Q: What does HSE06 give for the N-Sc pair (N_O–Sc_Hf) in baddeleyite-type hafnia (minimum-energy configuration at every charge state) (remark: the pair may not be bound; its two charges lie on unlike sites or axes; not checked against measurements)?
A: The ε(+/2-) − E_v is 2.14 eV, the rate of change with pressure of E_T − E_V for the (+1/-2) level is 5 meV/GPa and the pressure coefficient of E_C − ε(+1/-2) is -4 meV/GPa.

Task: estimate the transition-state theory with Eckart tunneling on r²SCAN-D4//ωB97X-D3(BJ) result for the gas-phase protolysis MoH2Cp2 + CH3CH(CH3)OH → MoH(CH3CH(CH3)O)Cp2 + H2 (remark: the same calculation in ωB97M-V missed its lab check on rates).
Answer: log₁₀[k_∞(100 °C)/(cm³ molec⁻¹ s⁻¹)] -42.8, log₁₀[k_∞(200 °C)/(cm³ molec⁻¹ s⁻¹)] -37.0, log₁₀[k_∞(300 °C)/(cm³ molec⁻¹ s⁻¹)] -33.2 and log₁₀[k_∞(400 °C)/(cm³ molec⁻¹ s⁻¹)] -30.5

Q: What does r²SCAN+rVV10//rev-vdW-DF2 give for the splitting of surface-bound Si2Cl6 into surface-bound SiCl2SiCl3 and one chlorine adatom on the Si termination of C54-TiSi2(111) precovered with C6H6 at an areal density of 1.7 nm⁻² (slab cell with a surface area of 1.82 nm²) (remark: the same calculation in rev-vdW-DF2 missed its lab check on clean surfaces' barriers; the clean surface's cell may differ in width; it binds differently on the clean surface)?
A: The transition-state destabilisation relative to the clean surface, both energies referenced to the gas (positive = less stable) is -0.32 eV.

Task: estimate the HSE06-D3(BJ) result for the band of the Si-O stretch of OH bonded to Hf and Si (one mode per cell) at the reacting site after the step O-HfCl3* + H2Se → O-HfCl2(SeH)* + HCl (earlier: HfCl4 binds at O-H and loses Cl as HCl) on α-cristobalite SiO2(101) surface with 4.9 single silanol groups per nm² (1.6 nm² per periodic cell) (remark: not checked against measurements; the product may have lower forms).
Answer: infrared intensity per cell for polarization perpendicular to the surface 55 km/mol

Task: estimate the RPBE result for scandium trialuminide (space group Pm-3m) (L1₂, equal biaxial tensile strain within (111), zero stress normal to the plane) (remark: past the first instability in r2SCAN).
Answer: mean in-plane true stress σ_∥ (biaxial ε = 12%) 11.2 GPa, mean in-plane true stress σ_∥ (biaxial ε = 14%) 11.7 GPa, mean in-plane true stress σ_∥ (biaxial ε = 16%) 12.0 GPa, mean in-plane true stress σ_∥ (biaxial ε = 18%) 12.2 GPa, mean in-plane true stress σ_∥ (biaxial ε = 20%) 12.4 GPa and mean in-plane true stress σ_∥ (biaxial ε = 22%) 12.4 GPa

Q: What does GGA-PBEsol give for interstitial O at the 1/2⟨111⟩ screw dislocation in Nb (space group Im-3m) (Burgers vector 1/2⟨111⟩, line along ⟨111⟩, one defect per 8.5 Å of line)?
A: The d_NN(O) in the bulk is 2.03 Å and the q_Löwdin(O), bulk is -0.52 e.

Q: What does r²SCAN+rVV10 give for one nickel atom adsorbed on the bare (001) face of β-phase Mo2N (remark: this method missed its lab check on barriers; the slab's magnetism may be an artefact)?
A: The E_d (hopping, easiest direction) is 1.010 eV and the hopping diffusion barrier along the second easiest direction is 1.010 eV.

Q: What does transition-state theory on rev-vdW-DF2//r²SCAN+rVV10 give for the etch step (*Ge)2(*GeH)Ge(OH) + H2O(g) + H2O(g) → (*Ge)(*GeH)Ge(OH)2 + *GeH + H2O(g) (H2O breaking the Ge-Ge back bond, with a second H2O as the proton's relay) on (100) face of germanium in the 2×1 reconstruction, with each dimer passivated by one OH and one H and OH confined to one side of the row (reactive Ge, pre-reaction bond lengths O 1.80, Ge 2.44, Ge 2.45, Ge 2.52 Å, 2.45 Å bond broken, 1.28 nm² supercell) (remark: r2SCAN+rVV10 missed its lab check on barriers)?
A: The decadic logarithm of the barrier-crossing rate constant in s⁻¹ from the adsorbed state at 25 °C is -17.4, the decadic logarithm of the barrier-crossing rate constant in s⁻¹ from the adsorbed state at 250 °C is -5.0 and the decadic logarithm of the barrier-crossing rate constant in s⁻¹ from the adsorbed state at 600 °C is 1.6.